Calculated properties

gas-phase proton-transfer reaction Al(C2H5)2(NH2) + NH3 → Al(C2H5)(NH2)2 + C2H6 by transition-state theory with Eckart tunneling on ωB97M-V//ωB97X-D3(BJ) (remark: this method missed its lab check on rates) -> log10 of the rate constant in cm³ molecule⁻¹ s⁻¹ (100 °C, high-pressure limit) -17.5, log10 of the rate constant in cm³ molecule⁻¹ s⁻¹ (200 °C, high-pressure limit) -16.6, log10 of the rate constant in cm³ molecule⁻¹ s⁻¹ (300 °C, high-pressure limit) -15.9, log10 of the rate constant in cm³ molecule⁻¹ s⁻¹ (400 °C, high-pressure limit) -15.4
gas-phase abstraction Ir(cod)Cp + OH → Ir(cyclo[CH2CH2CHCHCH2CHCHCH])Cp + H2O, cod: 1,5-cyclooctadiene by transition-state theory with Eckart tunneling on r2SCAN-D4//ωB97X-D3(BJ) (remark: not checked against measurements; overstated, as the saddle lies below the reactants) -> log10 of the rate constant in cm³ molecule⁻¹ s⁻¹ (100 °C, high-pressure limit) -9.3, log10 of the rate constant in cm³ molecule⁻¹ s⁻¹ (200 °C, high-pressure limit) -9.3, log10 of the rate constant in cm³ molecule⁻¹ s⁻¹ (300 °C, high-pressure limit) -9.7, log10 of the rate constant in cm³ molecule⁻¹ s⁻¹ (400 °C, high-pressure limit) -10.1
gas-phase protolysis TaCp(CO)4 + CH3OH → Ta(CH3O)(CO)4 + CpH by transition-state theory with Eckart tunneling on ωB97M-V//ωB97X-D3(BJ) (remark: this method missed its lab check on rates) -> log10 of the rate constant in cm³ molecule⁻¹ s⁻¹ (100 °C, high-pressure limit) -31.9, log10 of the rate constant in cm³ molecule⁻¹ s⁻¹ (200 °C, high-pressure limit) -28.3, log10 of the rate constant in cm³ molecule⁻¹ s⁻¹ (300 °C, high-pressure limit) -25.9, log10 of the rate constant in cm³ molecule⁻¹ s⁻¹ (400 °C, high-pressure limit) -24.2
the gas-phase ligand exchange SiH2(CH3)(N(CH3)2) + BH3 → SiH3N(CH3)2 + BH2CH3 by transition-state theory with Eckart tunneling on CCSD(T)//ωB97X-D3(BJ) (remark: not checked against measurements) -> log10 of the rate constant in cm³ molecule⁻¹ s⁻¹ (100 °C, high-pressure limit) -19.8, log10 of the rate constant in cm³ molecule⁻¹ s⁻¹ (200 °C, high-pressure limit) -18.6, log10 of the rate constant in cm³ molecule⁻¹ s⁻¹ (300 °C, high-pressure limit) -17.8, log10 of the rate constant in cm³ molecule⁻¹ s⁻¹ (400 °C, high-pressure limit) -17.3